Simulation summary

## palladium bismuth selenide (Pd2Bi3Se) (space group P-3m1, #164)
r2SCAN+rVV10 results
atomic volume: 24.9 Å^3/atom

## NiCo3As3S5 (space group R3, #146)
DFT-r2SCAN results
atomic volume: 14.5 Å^3/atom